Simulation summary

| Crystal | Space group | System | Functional | Result |
|---|---|---|---|---|
| KTlO2(11-20) slab | R-3m, no. 166 | 6.9 Å film | HISS | E_vac − E_VBM 5.89 eV |
| V2MoPd | P4/mmm, no. 123 | - | LDA | N(E) within ~0.2 eV of EF 1.179 states/eV per atom; mean Fermi velocity ⟨vF⟩ 2.780 10⁵ m/s |